LAK on r2SCAN geometries gives a Zn atom (bonded to 4 O; to 3 O without the defect; 2.45 Å from the defect) at interstitial H (charge -1; as a hydroxyl; nearest metals Zn at 2.4 Å, In at 2.7 Å, Ga at 3.0 Å, Zn at 3.4 Å and Zn at 4.0 Å) in underdense amorphous InGaZnO4 of density 4.75 g/cm³ (remark: such values missed their lab check; a learned potential made the glass; metals trap two of the electrons, and in HSE06 such forms are almost never as stable as charge +1; includes a lasting rearrangement of the glass) a zinc-67 quadrupolar coupling C_Q of 46.6 MHz.